Calculated properties

1. hexagonal V4ZnGeC2 in P-6m2, (11-20) slab, d_slab = 7.3 Å: DFT (LDA) work function 3.86 eV
2. TiV2 in I4/mmm, (110) surface, 6.4 Å film: DFT-r2SCAN work function 4.73 eV
3. orthorhombic WAg in Cmme, (100) slab, d_slab = 7.9 Å: DFT-HSE06 work function 3.86 eV
4. tetragonal CaRuCoAs2 in I-4m2, (100) slab, d_slab = 7.9 Å: DFT (LDA) work function 4.46 eV